Computed values

crystal  symmetry  theory  remark  result  expt.
SnIr2Te4  Fd-3m  r²SCAN+rVV10  -  mean atomic volume 28 Å3/atom  -
LiAg  Pnma  PBEsol, fully quasi-harmonic  -  PBEsol orientation-averaged coefficient of linear thermal expansion α at 300 K in the full quasiharmonic approximation 27.9 10⁻⁶/K  -
SrCaAu2  Fm-3m  DFT (PBEsol)  -  magnetization M 0.0 μ_B/atom  -
pseudowollastonite-type barium germanate  C2/c  DFT (r2SCAN)  without LO-TO splitting  top zone-centre optical mode 869 1/cm  -
Tl2BiIBr4  Pnma  r²SCAN+rVV10  -  frequency of the lowest-lying optical mode 18 1/cm; frequency of the highest phonon mode 160 1/cm  -
rubidium scandium double tungstate  P-3m1  hybrid DFT (HSE06)  -  formation energy per atom -2.6 eV per atom  -
zinc-blende GaAs  F-43m  DFT (r2SCAN)  -  optical dielectric constant calculated with r2SCAN 11.63  electronic permittivity = 11
CaY2Te7  Cmmm  r²SCAN+rVV10  -  ρ 5.94 g cm⁻³; energy relative to competing phases 73 meV per atom; atomization energy per atom 4.02 eV per atom; density of states at the Fermi level 0.27 per eV per atom  -
CsInTe2  I-4m2  r²SCAN+rVV10  -  formation energy per atom -0.9 eV per atom  -
LiSr2NF2  Immm  DFT (r2SCAN)  -  magnetization M 0.0 μ_B/atom  -
CaPb2GeS4  R-3m  DFT (r2SCAN)  -  energy relative to competing phases 89 meV per atom  -
Sn3Sb2Te3  Pm-3m  DFT (r2SCAN)  -  ρ 6.57 g cm⁻³; energy relative to competing phases 98 meV per atom; atomization energy per atom 2.81 eV per atom; density of states at the Fermi level 0.27 per eV per atom  -